compound, symmetry, case, method, remark, heat of formation [eV/atom]
Mo2RhAl, P4/mmm, -, MACE-MPA-0 (machine-learned potential), -, -0.16
Fe₂Ni₁₂AlGa, I4/mmm, -, PET-OMat-S (machine-learned potential), -, -0.22
LiCu₄In, F4̄3m, -, r2SCAN-L, doubtful: it includes the strain energy of another functional's geometry, -0.09
Au₃Cu₂, R3̄m, -, MACE-MPA-0 (machine-learned potential), -, 0.04
La₃MnAlS₇, P6₃, in the ferromagnetic phase, vdW-DF, doubtful: it includes the strain energy of another functional's geometry, -1.99
Mg₃Zn₄Te₇, Cm, -, DFT (LDA), doubtful: it includes the strain energy of another functional's geometry, -0.47
Co₇Ir, I4/mmm, -, DFT-r2SCAN, -, -0.01
Cd3Hg2Se4Te, Imm2, -, DFT-PBEsol, -, -0.38
SbGaS₂Se, Cm, -, DFT-PBEsol, -, -0.33
TiRu4NiAl2, R-3m, -, DFT-HSE06, doubtful: it includes the strain energy of another functional's geometry, -0.65
FeRh₄ZnSn₂, P4/mmm, -, rVV10, not the ground state, -0.32
Cs₂AuAs, Cmcm, -, DFT (LDA), doubtful: it includes the strain energy of another functional's geometry, -0.50
LaAlPAs, Cm, -, DFT-r2SCAN, -, -1.00
Ti₁₀PdPt, C2/m, -, DFT-HSE06, -, -0.27
HfZrTi2As2, Cmcm, -, DFT-HSE06, doubtful: it includes the strain energy of another functional's geometry, -1.08
PbMgSSe, R3̄m, ordered R3m structure with 12% unlike-atom pairs, DFT-PBEsol, -, -0.90